DFT results

[MS2] AuPdTa₆ in Pm3̄: electronic density of states near the Fermi level (within about 0.2 eV) = 1.192 states/eV per atom
[PBE] L10 FeNi, -2% isotropic strain within the (001) plane: electronic density of states near the Fermi level (within about 0.2 eV) = 0.616 states/eV per atom, mean Fermi speed = 4.762 10⁵ m/s, spin polarization ratio near the Fermi energy = -43.60 %, largest single-site spin moment (m_max) = 2.785 Bohr magnetons, elastic strain energy = 9.305 meV/atom, half-trace of the in-plane stress tensor (compression negative) = -6.769 GPa; vs experimental value: unstrained Fe0.5Ni0.5 (alloy, Fm-3m): ordered moment 2.54 μB (single crystal, for Fe, 300 K, disordered, neutron scattering)
[r2SCAN] α-elemental tin in Fd3̄m: electronic density of states near the Fermi level (within about 0.2 eV) = 0.029 states/eV per atom, G_VRH = 25.31 GPa, VRH Young's modulus = 63.61 GPa, C11 = 67.45 GPa, C12 = 31.58 GPa, C44 = 31.88 GPa; vs experimental value: C11 69 GPa (gray tin, 300 K), C12 29 GPa (diamond), C44 36.2 GPa (semiconducting form); Sn (body-centred tetragonal, I41/amd): shear modulus 19 GPa; Sn (β (tetragonal), I41/amd): Young's modulus 44 GPa
[LDA] S₄VW in P6̄m2: electronic density of states near the Fermi level (within about 0.2 eV) = 0.507 states/eV per atom, largest single-site spin moment (m_max) = 0.000 Bohr magnetons
[r2SCAN] IrRu in R3̄m, shear strain of +2.4% between the [0001] and [11̄00] directions: electronic density of states near the Fermi level (within about 0.2 eV) = 0.883 states/eV per atom, mean Fermi speed = 7.118 10⁵ m/s, elastic strain energy = 5.536 meV/atom, σ_shear = 5.259 GPa
[LAK] FeNi₃ in R3̄m, +2% [112̄0] uniaxial strain: electronic density of states near the Fermi level (within about 0.2 eV) = 0.814 states/eV per atom, mean Fermi speed = 3.904 10⁵ m/s, spin polarization ratio near the Fermi energy = -69.58 %, largest single-site spin moment (m_max) = 2.882 Bohr magnetons; vs experimental value: unstrained FeNi3 (Cu3Au type, Pm-3m): ordered moment 2.99 μB (for Fe, ordered state)
[PBEsol] bismuth antimonate in P4̄m2, P = 5 GPa: electronic density of states near the Fermi level (within about 0.2 eV) = 0.186 states/eV per atom
[PBEsol] In4N3As in Amm2, +2% biaxial strain in the (010) plane: electronic density of states near the Fermi level (within about 0.2 eV) = 0.124 states/eV per atom
[MS2] ClGaMnSe₂ in P2/m (remark: not the ground state): electronic density of states near the Fermi level (within about 0.2 eV) = 0.021 states/eV per atom, spin polarization ratio near the Fermi energy = 8.47 %, largest single-site spin moment (m_max) = 4.506 Bohr magnetons
[AM05] CMoN₂Nb₂ in P3m1: electronic density of states near the Fermi level (within about 0.2 eV) = 0.498 states/eV per atom
[PBEsol] CuInSe2 in R3m, +2% uniaxial strain along [11-20]: electronic density of states near the Fermi level (within about 0.2 eV) = 0.127 states/eV per atom, elastic strain energy = 1.653 meV/atom, uniaxial normal stress (compression negative) = 1.131 GPa
[LDA] bcc columbium: electronic density of states near the Fermi level (within about 0.2 eV) = 1.474 states/eV per atom, mean Fermi speed = 5.758 10⁵ m/s
[r2SCAN] Si₄TaTi in F222, -2% isotropic strain within the (010) plane: electronic density of states near the Fermi level (within about 0.2 eV) = 0.242 states/eV per atom, half-trace of the in-plane stress tensor (compression negative) = -11.23 GPa
[LDA] ordered Cd₀.₅Zn₀.₅O in P4/mmm, P = 1 GPa: electronic density of states near the Fermi level (within about 0.2 eV) = 0.082 states/eV per atom
[PW91] shandite-type Ni₃Pb₂Se₂ in R3̄m, +1.5% isotropic strain within the (101̄0) plane: electronic density of states near the Fermi level (within about 0.2 eV) = 0.524 states/eV per atom, elastic strain energy = 1.656 meV/atom, half-trace of the in-plane stress tensor (compression negative) = 1.016 GPa
[RPBE] CGe₂Si₂Ta in Cm (remark: doubtful): electronic density of states near the Fermi level (within about 0.2 eV) = 0.436 states/eV per atom
[PW91] CuPd₃ in Cmmm: electronic density of states near the Fermi level (within about 0.2 eV) = 1.081 states/eV per atom, mean Fermi speed = 3.394 10⁵ m/s
[LDA] ZrSnTe4 in P2/m: electronic density of states near the Fermi level (within about 0.2 eV) = 0.483 states/eV per atom
[r2SCAN] CoCuW₂ in P4/mmm: electronic density of states near the Fermi level (within about 0.2 eV) = 0.904 states/eV per atom, mean Fermi speed = 4.048 10⁵ m/s
[rev-vdW-DF2] N₃TiZr₂ in P3̄m1: electronic density of states near the Fermi level (within about 0.2 eV) = 0.345 states/eV per atom
[LDA (VWN)] C₃HfTa₂ in P3̄m1, -3.6% isotropic strain within the (0001) plane: electronic density of states near the Fermi level (within about 0.2 eV) = 0.285 states/eV per atom
[r²SCAN+rVV10] MnP-type nickel monosilicide in Pnma, shear strain of +1.5% between the [010] and [100] directions: electronic density of states near the Fermi level (within about 0.2 eV) = 0.250 states/eV per atom
[PBE] rhombohedral elemental antimony, P = 6 GPa (remark: doubtful: the k-mesh, or the interpolation on it, may be too coarse): electronic density of states near the Fermi level (within about 0.2 eV) = 0.131 states/eV per atom, polarization-averaged intraband plasma energy = 3.556 eV, Drude ħω_p (ab-plane component) = 4.029 eV, Drude ħω_p (c-axis component) = 2.339 eV, product of resistivity and electron mean free path, averaged over directions = 37.53 10⁻¹⁶ Ω m², ρλ figure of merit for basal-plane transport = 30.12 10⁻¹⁶ Ω m²
[r²SCAN+rVV10+SOC] Hf2Zr3N5 in R-3m: electronic density of states near the Fermi level (within about 0.2 eV) = 0.326 states/eV per atom
[PBEsol] Hf₂Si₄TiZr in Pm: electronic density of states near the Fermi level (within about 0.2 eV) = 0.264 states/eV per atom
[PBEsol] InGa2PBi2 in I-4m2, +1.5% biaxial strain in the (001) plane: electronic density of states near the Fermi level (within about 0.2 eV) = 0.155 states/eV per atom, elastic strain energy = 2.361 meV/atom, half-trace of the in-plane stress tensor (compression negative) = 0.908 GPa
[LDA] HfCrNO in R3m: electronic density of states near the Fermi level (within about 0.2 eV) = 0.427 states/eV per atom, mean Fermi speed = 2.507 10⁵ m/s, spin polarization ratio near the Fermi energy = -92.88 %, largest single-site spin moment (m_max) = 1.044 Bohr magnetons
[PBEsol] CoMnNi₆ in P4/mmm, +1.6% isotropic strain within the (001) plane: electronic density of states near the Fermi level (within about 0.2 eV) = 1.204 states/eV per atom, spin polarization ratio near the Fermi energy = -61.95 %, largest single-site spin moment (m_max) = 3.267 Bohr magnetons, elastic strain energy = 4.191 meV/atom, half-trace of the in-plane stress tensor (compression negative) = 3.917 GPa
[PBE] CNNbZr in R3m, +2% biaxial (0001) strain at constant perpendicular cell length: electronic density of states near the Fermi level (within about 0.2 eV) = 0.363 states/eV per atom, mean Fermi speed = 6.273 10⁵ m/s, elastic strain energy = 17.85 meV/atom, half-trace of the in-plane stress tensor (compression negative) = 11.43 GPa
[PBEsol] Ti2NbAl5 in Pmm2: electronic density of states near the Fermi level (within about 0.2 eV) = 0.506 states/eV per atom
[r²SCAN+rVV10] CuO₄Sn₃ in P4mm, P = 6 GPa: electronic density of states near the Fermi level (within about 0.2 eV) = 0.201 states/eV per atom
[r2SCAN] LiPt₂Sn in P6₃/mmc, -0.75% isotropic strain within the (0001) plane (remark: doubtful): electronic density of states near the Fermi level (within about 0.2 eV) = 0.350 states/eV per atom